Crystal & Case & Functional & Remark & Result \\
\hline
reaction Ir(hfac)(CO)2* + H* → Ir(CO)2* + Hhfac* on Ir(211) & Hhfac: hexafluoroacetylacetone (enol), hfac: hexafluoroacetylacetonate & harmonic transition-state theory on rev-vdW-DF2 & this method missed its lab check on barriers; the path may rise further; only an estimate, as no saddle converged & log10 of the forward reaction rate per site in s⁻¹ at unit coverages and 200 °C -0.1; log10 of the forward reaction rate per site in s⁻¹ at unit coverages and 300 °C 2.3; log10 of the forward reaction rate per site in s⁻¹ at unit coverages and 400 °C 4.0; log10 of the reverse rate constant in s⁻¹ at 300 °C, per site at unit coverages 0.4 \\
the reaction CHC* → C2* + H* on Ru/Si-terminated CsCl-type RuSi(110) precovered with 14.4 Si per nm² & 0.97 nm² cell & harmonic transition-state theory on r2SCAN+rVV10//rev-vdW-DF2 & the same calculation in rev-vdW-DF2 missed its lab check on clean surfaces' barriers; an adsorbed state may be short-lived; the barrier may be too high, as the path starts above the reactants' lowest state; the surface itself rearranges & log10(kf/s⁻¹) at 200 °C -7.0; log10(kf/s⁻¹) at 300 °C -3.3; log10(kf/s⁻¹) at 400 °C -0.8 \\
SiH2I2(ads) → SiH2I(ads) + I(ads) on Si-terminated NiSi2(111), CH2CHCH2-precovered at 5.2 nm⁻² & slab area 1.15 × 10⁻¹⁴ cm² per cell & harmonic transition-state theory on rev-vdW-DF2 & this method missed its lab check on clean surfaces' barriers; the surface itself rearranges; the layer has a lower arrangement that the search missed; the barrier may be too high, as the path starts above the reactants' lowest state; the layer rearranges into a higher form than its reference, and a lower one may exist; the search may have missed a lower arrangement of the layer; only an estimate, as no saddle converged & log10(kf/s⁻¹) at 200 °C -6.0; log10(kf/s⁻¹) at 300 °C -2.7; log10(kf/s⁻¹) at 400 °C -0.4; log10 of the reverse rate constant in s⁻¹ at 300 °C, per site at unit coverages -4.4 \\
reaction Ru(EtCp)(dmpd)* + O* → Ru(dmpd)* + cyclo[C(CH2CH3)(O)CHCHCHCH]* on Ru(10-15) precovered with 5.9 O per nm² & 1.69 nm² cell, dmpd: 2,4-dimethylpentadienyl & harmonic transition-state theory on RPBE//rev-vdW-DF2 & the layer rearranges into a higher form than its reference, and a lower one may exist; the barrier may be far too high, as the path may not begin at the reactant's lowest pose; the search may have missed a lower arrangement of the layer; the barrier may be too low, as DFT didn't follow the whole path; DFT didn't follow the whole path; the saddle is mainly another motion than the bond's breaking; may be too fast, as any rise to the separated fragments isn't counted & log10 of the forward reaction rate per site in s⁻¹ at unit coverages and 200 °C -31.0; log10 of the forward reaction rate per site in s⁻¹ at unit coverages and 300 °C -23.4; log10 of the forward reaction rate per site in s⁻¹ at unit coverages and 400 °C -18.1 \\
reaction SiH3N(CH3)2* → SiH2N(CH3)2* + H* on Si-terminated tetragonal WSi2(112) precovered with 4.8 CH3 per nm² & slab area 1.24 × 10⁻¹⁴ cm² per cell & harmonic transition-state theory on r2SCAN+rVV10//rev-vdW-DF2 & the same calculation in rev-vdW-DF2 missed its lab check on clean surfaces' barriers; the surface itself rearranges; may be too fast, as any rise to the separated fragments isn't counted & log10(kf/s⁻¹) at 200 °C -3.0; log10(kf/s⁻¹) at 300 °C -0.6; log10(kf/s⁻¹) at 400 °C 1.1; log10(sr) at 300 °C, with sr the reactive sticking coefficient without blocking by the layer -14.5 \\
reaction Al(N(CH3)2)2* + ZrBr4* → Al(N(CH3)2)2Br* + ZrBr3* on Al-terminated D023-ZrAl3(110) & - & harmonic transition-state theory on optB88-vdW//rev-vdW-DF2 & the same calculation in rev-vdW-DF2 missed its lab check on barriers & log10 of the forward reaction rate per site in s⁻¹ at unit coverages and 200 °C 6.7; log10 of the forward reaction rate per site in s⁻¹ at unit coverages and 300 °C 7.8; log10 of the forward reaction rate per site in s⁻¹ at unit coverages and 400 °C 8.5; log10 of the reverse rate constant in s⁻¹ at 300 °C, per site at unit coverages 10.5 \\
MoF5(a) → MoF4(a) + F(a) on Si-terminated t-MoSi2(112) predosed to a coverage of 6.5 Cl atoms/nm² & slab area 1.24 × 10⁻¹⁴ cm² per cell & harmonic transition-state theory on r2SCAN+rVV10//rev-vdW-DF2 & the same calculation in rev-vdW-DF2 missed its lab check on clean surfaces' barriers; the surface itself rearranges; the layer rearranges into a higher form than its reference, and a lower one may exist; may include a further rebuilding of the surface; may be too fast, as any rise to the separated fragments isn't counted & log10(kf/s⁻¹) at 200 °C 5.3; log10(kf/s⁻¹) at 300 °C 6.3; log10(kf/s⁻¹) at 400 °C 7.0; log10(sr) at 300 °C, with sr the reactive sticking coefficient without blocking by the layer 0.0 \\
the reaction H2* → 2 H* on Al/Sc-terminated Al3Sc(111) precovered with 8.6 CH3 per nm² & 1.16 nm² cell & harmonic transition-state theory on optB88-vdW//rev-vdW-DF2 & the same calculation in rev-vdW-DF2 missed its lab check on clean surfaces' barriers & log10(kf/s⁻¹) at 200 °C 3.7; log10(kf/s⁻¹) at 300 °C 4.7; log10(kf/s⁻¹) at 400 °C 5.4; log10 of the reverse rate constant in s⁻¹ at 300 °C, per site at unit coverages 2.5; log10(sr) at 300 °C, with sr the reactive sticking coefficient without blocking by the layer -6.5 \\